First-principles data

Task: estimate the r2SCAN+rVV10 with HSE06 band edges result for Nb at the Mo position (Nb_{Mo}) in 3R-MoS2 (each chemical potential set to the energy per atom of the pure element) (remark: not checked against measurements).
Answer: defect formation energy at mid-gap -1.21 eV and ground-state defect charge for EF − EV = Eg/2 -1 e

Q: What does ωB97M-V/SMD//B3LYP-D4 give for the Ga(OH)2(H2O)-OSn(OH)3 + HF reaction in water (Ga-O cleavage, cluster model of In, Ga, Zn or Sn oxide, e.g. IGZO, ITO) (extra explicit waters: 3, etchant: 1 M, path: new group binds to the metal first) (remark: this method missed its lab check; the change with temperature is unreliable; the metal has fewer neighbors than in many solids, so may react far more easily than its film; the metal may hold too few waters; ωB97M-V's barriers on metals are below measured ones; forms with a further bridge, which can be much lower, were left out)?
A: The free energy of activation ΔG_act (80 °C, max. rise from reactants or any prior minimum) is 50.0 kJ mol⁻¹ and the log10 of the Eyring rate constant per bond (s⁻¹) at 80 °C and 1 M etchant is 5.5.

Q: What does HSE06 on r2SCAN+rVV10 geometries give for polar orthorhombic (Pca21) ZrO2 with Ba on 3.12% of the cation sites and compensating vacancies on 1.56% of the O sites ((001) film, -1% biaxial strain, Zr31BaO63 SQS cell, homogeneous polarization switching via Pbcm with O crossing the cation planes) (remark: not checked against measurements)?
A: The switching barrier Eb is 150.2 meV per formula unit.

Q: What does r2SCAN+rVV10 give for a polar o-phase (Pca21) HfO2 (110) film with 8 layers of metal ions and vacuum on both sides (polar along c, each face carrying 1 HF per 36 Å² surface cell) (remark: not checked against measurements; sensitive to the arrangement of H; the k-mesh can miss a band edge)?
A: The IP (average of both sides) is 7.43 eV, the electron affinity E_vac − EC (avg. of both sides) is 2.66 eV and the calculated band-gap energy (counting any surface states) is 4.77 eV.

Q: What does r2SCAN + transition-state theory give for H interstitial defect in amorphous InGaZnO4 (model 2 (168 atoms/cell)) (remark: a learned potential made the glass; the activation energy is too high, to judge by measurements)?
A: The diffusion activation energy of the defect (charge state +1, 100–400 °C) is 1.12 eV and the log D0 (base 10, D0 in cm²/s) from the Arrhenius relation D = D0 exp(-Ea/kT), q = +1, 100 to 400 °C is -2.0.

Q: What does ωB97M-V//ωB97X-D3(BJ) give for gaseous Mo(EtCp)(CO)2 (name: dicarbonyl(ethylcyclopentadienyl)molybdenum) (remark: not checked against measurements)?
A: The E(neutral) − E(anion) with both at the neutral equilibrium geometry is 1.26 eV, the EA (adiabatic) is 1.45 eV and the vertical photodetachment energy of the anion is 1.83 eV.

Q: What does DFT-LDA give for Sc-doped wurtzite AlN with Sc on 25% of cation sites, filling adjacent (0001) planes one after another (fully relaxed Al36Sc12N48 supercell, single-domain)?
A: The d33 is 8.3 pm/V, the d31 is -3.5 pm/V, the d15 is -6.7 pm/V and the d33,f of a substrate-clamped film along the c axis is 5.37 pm/V.

Task: estimate the ωB97M-V//r2SCAN+rVV10 result for the reaction Al* + F* + Zn(C2H5)2(g) → Al(C2H5)* + ZnF(C2H5)(g) at the added Al atom (originally bonded to 5 F) on α-AlF3(01-12) plus one AlF3 unit (surface unit cell of 1.92 nm²) (remark: not checked against measurements).
Answer: energy change on ligand uptake 0.59 eV

Task: estimate the r2SCAN+rVV10//rev-vdW-DF2 result for CH2CCHC* → CHCCHC* + H* on the Ni/Si-terminated NiSi(010) surface (lattice parameters b < a < c) (remark: the same calculation in rev-vdW-DF2 missed its lab check; the surface itself rearranges).
Answer: forward barrier Ea,fwd, referenced to the adsorbed reactant 1.24 eV

Q: What does hybrid DFT (HSE06) give for LaPd2Ge2 in I4/mmm, No. 139 (at the r2SCAN equilibrium geometry)?
A: The ⟨vF⟩ is 8.35 ×10⁵ m/s.

Q: What does harmonic transition-state theory on rev-vdW-DF2 give for the formation of MoON* and H2O* from MoO(OH)N* and H* on the (001) facet of β-Mo2N terminated by both molybdenum and nitrogen (remark: this method missed its lab check on barriers; the saddle is only one stage's, and another may be higher; DFT didn't follow the whole path)?
A: The log10(kf/s⁻¹) at 200 °C, per site at unit coverages is -7.7, the log10(kf/s⁻¹) at 300 °C, per site at unit coverages is -3.9, the log10(kf/s⁻¹) at 400 °C, per site at unit coverages is -1.3 and the log10 of the site-normalized backward rate constant in s⁻¹ at unit coverages, 300 °C is 9.1.

Task: estimate the DFT (r2SCAN) result for an O vacancy near the interface of amorphous HfO2 on amorphous In2O3 (1.3 Å into the amorphous In2O3 from interface 1, total charge +2, reaction: H in the O vacancy + H on a nearby anion → the vacancy + H2) (remark: one path at one site in one model; the reactants have a lower arrangement; not checked against measurements).
Answer: forward activation energy 0.49 eV and reaction energy (negative = exothermic) 0.27 eV

Task: estimate the hybrid DFT (HSE06) result for interstitial C at the interfaces of SiO2 with both polar surfaces of 4H-SiC (1.0 Å into the amorphous SiO2 from interface 1, the Si face, (0001), of 4H-SiC against SiO2, bonded to 1 H + 1 O + 1 Si at charge +2, bonded to 1 O + 3 Si at charge -2) (remark: one site in one model; one charge is only metastable; includes a wider rearrangement of the stack; this method missed its lab check; includes rebonding).
Answer: optical transition level for charge -2 → -1 above EV of 4H-SiC 2.01 eV, structural relaxation energy after vertical charging, q = -2 to q = -1 1.77 eV and mass-weighted displacement ΔQ between charge states -1 and -2 18.0 amu^½ Å

Q: What does PBE0-D3(BJ)/SMD//B3LYP-D4 give for the aqueous cleavage of the Si-O bond of Si(OH)3-OAs(OH)2 (a cluster model of arsenic-doped oxide) by water (helped by H3PO4) (3 further explicit waters, etchant at 1 mol/L, associative path) (remark: this method missed its lab check)?
A: The free energy of activation ΔG_act (25 °C, max. rise from reactants or any prior minimum) is 68.4 kJ mol⁻¹ and the log10 of the Eyring rate constant per bond (s⁻¹) at 25 °C and 1 M etchant is 0.8.

Q: What does ωB97M-V//r2SCAN+rVV10 give for the etch reaction NiCl2(s) + 2 CH3SH(g) → Ni(SCH3)2(g) + 2 HCl(g) of NiCl2 bulk in R-3m (remark: only r2SCAN+rVV10 has a lab check's verdict; another spin state is close in energy)?
A: The overall energy of reaction per atom etched is 3.61 eV.

Task: estimate the r2SCAN+rVV10 result for Ti(OMe)4 adsorbed on amorphous SiO2 with 4.1 OH per nm² (non-dissociative adsorption, θ = 0.69 nm⁻²) (remark: one small patch, and a learned potential made the glass; the surface is metastable, as it has a lower form).
Answer: net atoms-in-molecules (Bader) charge on the adsorbate -0.05 e and VL shift upon adsorption -0.76 eV

Task: estimate the RPBE//rev-vdW-DF2 result for the reaction CH2CHC(O)CHC* + O* → CHCHC(O)CHC* + OH* on the Ru(0001) surface.
Answer: transition-state energy relative to the separately adsorbed reactants 1.74 eV

Q: What does rev-vdW-DF2 give for the band of the bend of OH bonded to two Zr (the lower in wavenumber of 2 such; 3 modes per cell) on hydroxylated m-ZrO2(-111) surface (coverages in nm⁻²: terminal OH 2.3, bridging OH 2.3, H2O 2.3) (1.3 nm² supercell) (remark: such values missed their lab check in r2SCAN+rVV10)?
A: The harmonic freq. (intensity-weighted avg.) is 757 cm^-1.

Task: estimate the LAK + Landauer transport result for the asymmetric 45.0° grain boundary (4 -4 1)/(-1 -14 10) (Σ99) in fcc Ir (remark: the same calculation in r2SCAN missed its lab check).
Answer: area-specific resistance 0.727 fΩ m², average reflection probability R for electrons incident from the (4 -4 1) grain 59.0 %, average reflection probability R for electrons incident from the (-1 -14 10) grain 59.3 % and Landauer conductance per unit cross-sectional area 0.8130 ×10¹⁵ S/m²

Q: What does PBEsol on HSE06 geometries give for the complex formed by the vacancy and the H interstitial (V_{C}–H_{i}) in diamond (C) (charge -1, spin 1, about C3v symmetry, nucleus: H with 1 C at 1.07 Å, part of the defect, 1.95 Å from the atom with the most spin)?
A: The ¹H Fermi contact coupling is 0.05 MHz, the T(¹H) (A∥ = A_iso + 2T) is -0.25 MHz and the site spin magnetisation (Voronoi-cell integration) is 0.097 electrons.

Q: What does rev-vdW-DF2 give for the reaction Ti(CH3CH(CH3)O)3(NH3)* → Ti(CH3CH(CH3)O)2(NH3)* + CH3CH(CH3)O* on N/Ti-terminated TiN(100)?
A: The d(Ti–O) at the transition state for the bond being cleaved is 3.44 Å, the absolute value of the transition-state imaginary frequency, frozen slab is 64 cm^-1, the Q_ads^TS (Bader, net) is -0.65 e and the ZPE(TS) − ZPE(reactant state) is -0.04 eV.

Q: What does DFT (r2SCAN) give for an O atom (bonded to 4 In at 2.17 to 2.36 Å) in amorphous In-Ga-Zn-O (In:Ga:Zn = 10:1:1) (quenched structure 4, no defects) (remark: such values missed their lab check; a learned potential made the glass)?
A: The C_Q(¹⁷O) is 2.44 MHz and the electric-field-gradient (EFG) asymmetry η is 0.68.

Task: estimate the LC-ωPBE-D3(BJ)/SMD//B3LYP-D4 with no outer waters result for NH2OH binding to [Ni(NH2OH)2(H2O)4]²⁺ in water (giving [Ni(NH2OH)3(H2O)3]²⁺ + H2O) (ligand, in any protonation state: hydroxylamine) (remark: the same calculation in ωB97M-V/SMD missed its lab check; the method's mean absolute error on like measurements is 8.8 log units).
Answer: log10 of the stability constant at 25 °C 3.4

Q: What does HSE06 ΔSCF give for a Si atom (bonded to 1 H at 1.46 Å and 3 O at 1.62 to 1.64 Å; bonded to the added H; 1.9 Å into the amorphous SiO2 from the interface) at a regular Si-Si bond with added H (charge 0; spin moment 1 μB; 0.5 Å into the Si from the interface) in a stack of (001)Si/SiO2 structure (model no. 3) (remark: atoms' shifts narrowly missed their lab check; one small model of the interface; the mean of any spin-split line; the passivant doesn't stay bonded at the defect; the named bond stays whole, and another breaks; the frozen core made Si's shifts 12% too large in test molecules)?
A: The Si 2p CLS vs. the same atom with the defect absent is 0.15 eV.

Q: What does HSE06 on r2SCAN+rVV10 geometries give for gallium- and scandium-doped Pca2_1 ZrO2 with the two dopants on 3.12% and 3.12% of the cation sites respectively and 1.56% of the O sites vacant for charge compensation (unstressed, a single quasi-random Zr30GaScO63 supercell, uniform P reversal in which polar and spacer layers trade places) (remark: not checked against measurements)?
A: The switching barrier Eb is 34.0 meV per formula unit.

Task: estimate the r2SCAN+rVV10 result for dicarbonyl(methylcyclopentadienyl)(nitrosyl)molybdenum adsorbed on bare W(110) (1.13 nm² cell) (remark: the adsorbed molecule has a nearly broken bond).
Answer: molecular adsorption energy, E(surface + molecule) − E(surface) − E(molecule) -7.07 eV

Task: estimate the HISS result for oxygen interstitial (O_i) in amorphous In-Ga oxide with In:Ga = 1:1 (at a site where it rests at charge 0 as a peroxide ion, with O bonded to Ga at 1.95 Å, and O bonded to Ga at 1.92 Å, Ga at 1.96 Å) (remark: a learned potential made the glass; not checked against measurements, and a related check on crystals missed; one site in one model).
Answer: transition level ε(2−/0) measured down from the CBM 1.33 eV and transition level ε(2−/0) measured from the VBM 2.39 eV

Task: estimate the r2SCAN on r2SCAN+rVV10 geometries result for a Cl atom (in ClMoO2; bonded to Mo, and to Zn of the surface) of the adsorbed product of the step MoO2Cl2 → MoO2Cl* + Cl* on bare wurtzite ZnO(10-10) surface (coverage = 0.75/nm2) (remark: the product may have lower forms).
Answer: net Bader charge of the chlorine atom in the ground state -0.56 e, final-state Bader charge of Cl, including the core-hole charge 0.07 e and adsorbate Bader electron gain in the core-hole state (overstates charge transfer) 0.33

Task: estimate the rev-vdW-DF2 result for neighbouring upper- and lower-sublayer S vacancies in free-standing monolayer 1T-PtS2 (remark: not checked against measurements).
Answer: pair binding energy (energy cost of separating the pair) for neutral pair from neutral constituents -0.38 eV

Task: estimate the PBE0-D3(BJ) result for the gas-phase reaction InCpCl2 → InCpCl + Cl.
Answer: r(In-Cl), leaving ligand, reactant geometry 2.329 Å, total Wiberg-Mayer bond order to the dissociating ligand 0.87, relaxed stretching force constant of the bond being broken 202 N/m, atoms-in-molecules (AIM) charge on the leaving ligand in the reactant -0.59 e and electronic dissociation energy to frozen fragments 373 kJ mol⁻¹

Task: estimate the ωB97M-V/SMD//B3LYP-D4 result for the aqueous cleavage of the Si-Cl bond of Si(OSiH3)3-Cl (a cluster model of SiO2 with leftover Cl) by water (3 additional explicit water molecules, pure water, direct pathway without an adduct) (remark: this method missed its lab check; the change with temperature is unreliable).
Answer: free energy of activation ΔG_act (80 °C, max. rise from reactants or any prior minimum) 55.6 kJ mol⁻¹, log10 of the per-bond transition state theory rate in s⁻¹ at 80 °C in pure H2O 4.6, free energy of activation ΔG_act (160 °C, max. rise from reactants or any prior minimum) 68.9 kJ mol⁻¹ and log10 of the per-bond transition state theory rate in s⁻¹ at 160 °C in pure H2O 4.7

Task: estimate the HISS result for an interstitial N2 molecule in amorphous In-Ga oxide (In:Ga = 1:2) (at a site beside a void where it rests at charge 0 as an N2 molecule, with N bonded to no metal, and N bonded to no metal, Fermi level at the conduction band minimum, against N2 gas) (remark: a learned potential made the glass; not checked against measurements; without dispersion; one site in one model; includes a lasting rearrangement of the glass).
Answer: E^f (q = 0) 1.68 eV